DFT results

HoOF [R-3m], (0001) surface, 12.5 Å film by GGA-PBEsol (remark: doubtful: the run may have ended in a false, metastable or unconverged electronic or spin state) -> surface energy γ 1.2 J m-2
RhTi2 [#139], (001) facet, thickness t = 19.4 Å by GGA-PBEsol -> DOS near EF (about ±0.2 eV) 1.045 states/eV per atom
MoW2 [#65], neutral tungsten vacancy (V(W)) (next to 4 Mo and 4 W), supercell size: 24 atoms by HSE -> DOS near EF (about ±0.4 eV) 0.448 states/eV per atom
corundum-type Ti2O3 [R-3c] by r²SCAN (remark: doubtful: the average over energy may be far from the value at the Fermi level itself, and can even change the other way) -> DOS near EF (about ±0.4 eV) 0.534 states/eV per atom
WRbCl6 [#166], (11-20) facet, thickness t = 9.5 Å by GGA-PBEsol -> workfunction 5.2 eV
Ti2NbCr3N6 [#156], neutral nitrogen vacancy (V(N)) (site 3 of 6), supercell size: 48 atoms by r²SCAN -> mean radial displacement of the defect's first coordination shell (positive outward) 0.032 Å, greatest distance moved by any host atom 0.120 Å
HfS2 [Fd-3m] by r²SCAN -> cell parameter a 10.36 Å
ordered Sn0.25Ge0.75Se0.75Te0.25 [#8], (010) facet, thickness t = 6.1 Å by HSE -> calculated energy band gap 1.3 eV
Pt3Fe2Mo [#123], (110) facet, thickness t = 5.7 Å by GGA-PBEsol -> calculated energy band gap 0.0 eV
SnCa4P [#123] by PET-OMat-S (machine-learned potential) -> lowest Γ-point phonon frequency excluding acoustic modes (imaginary reported as negative) 84.08 cm⁻¹
ZrTi2CrN4 [#123], neutral titanium on the zirconium site (Ti(Zr)), supercell size: 32 atoms by GGA-PBEsol -> DOS near EF (about ±0.4 eV) 0.429 states/eV per atom, degree of spin polarisation around EF 3.88 %, maximum local spin moment 2.256 μB
ordered PtSn0.75Ge0.25Se [#1] by GGA-PBEsol -> mean atomic volume 20 Å3/atom
6R-tantalum(IV) sulfide [#160], substitutional iron impurity at the tantalum site (Fe(Ta)) (site 1 of 2), 1 out of 8 by r²SCAN (remark: doubtful: it includes the strain energy of another functional's geometry) -> substitutional energy 2.3 eV
Pd2TeSe6 [#162], (11-20) facet, thickness t = 13.4 Å by r²SCAN -> IP 5.2 eV
CrPd14Te [P4/mmm], neutral Pd vacancy (site 4 of 5), 32-atom cell by GGA-PBEsol (remark: doubtful) -> total spin moment ms of the cell 5.139 μB
SiC [Amm2], (010) surface, 6.3 Å film by r²SCAN -> surface energy γ 2.7 J m-2; vs lab value: SiC (hexagonal, P63mc): mean surface energy = 3 J/m²
SrCu2In5 [C2/m], (001) surface, 8.1 Å film by GGA-PBEsol -> surface energy γ 0.8 J m-2
InLa2Ge [#38], (010) facet, thickness t = 6.9 Å by HSE (remark: doubtful: the cell's symmetry or starting geometry may have kept it from a lower structure) -> workfunction 3.2 eV
FeCaOSe [#62], neutral calcium vacancy (V(Ca)), supercell size: 32 atoms by r²SCAN -> mean radial displacement of the defect's first coordination shell (positive outward) 0.343 Å, greatest distance moved by any host atom 0.371 Å
Ta4V2MnCo5 [Amm2] by SevenNet-0 (machine-learned potential) -> modulus of rigidity (Hill average) 46.55 GPa, Hill-averaged Young's modulus 129.7 GPa, highest Gamma-point phonon wavenumber of the calculated cell 267.9 cm⁻¹, mixing enthalpy with respect to P63/mmc Ta2VMn3 and P63/mmc Ta2VCo3 9.673 meV/atom, VRH Poisson's ratio 0.393, longitudinal sound velocity vl (polycrystalline) 4.664 km/s
ZnGeO3 [Pnma], Ga substituting for Ge, 1 in 8 by MACE-MPA-0+D3(BJ) (machine-learned potential) -> substitutional energy 0.2 eV
Sb2Ga2O4SeS [I4mm] by GGA-PBEsol -> mass density 5.848 g cm⁻³, mean NN distance 2.111 Å, cell parameter a 5.287 Å, c 11.34 Å, nearest-neighbor distance averaged over S atoms 2.233 Å, nearest-neighbor distance averaged over Se atoms 2.320 Å
Pt2HfS6 [#148] by LDA -> calculated Eg (direct) 1.297 eV
Pt2Ta [#62], (001) facet, thickness t = 12.8 Å by mBEEF -> calculated energy band gap 0.0 eV
InAg6Ba2 [#164], (10-10) facet, thickness t = 10.9 Å by BLYP (remark: doubtful: it includes the strain energy of another functional's geometry) -> surface energy γ 0.4 J m-2
ordered Ga0.2Al0.8As0.8Sb0.2 [#119], (100) facet, thickness t = 4.1 Å by GGA-PBEsol -> EA 3.8 eV
Zn2CsBO3Cl2 [#155], substitutional nitrogen impurity at the oxygen site (N(O)), 1 out of 12 by r²SCAN -> total spin moment ms of the cell 1 μB, maximum local spin moment 0.505 μB
Ac2CsF7 [#65], (100) facet, thickness t = 15.5 Å by HSE -> IP 8.8 eV
Ti3Pd5 [P4/mmm], Nb substituting for Ti (next to 9 Pd and 5 Ti), 1 in 12 by r²SCAN -> cell parameter a 3.286 Å, c 11.43 Å, average nearest-neighbor distance at the 14-coordinate dopant site 2.932 Å, volume change per atom 0.482 %
VWGe4 [C2/m] by GGA-PBEsol -> E_f -0.2 eV per atom
Y2La2Ge2O [#139], (100) facet, thickness t = 6.8 Å by HISS -> DOS near EF (about ±0.2 eV) 0.696 states/eV per atom
AcAt3 [#176] by r²SCAN -> mean atomic volume 47 Å3/atom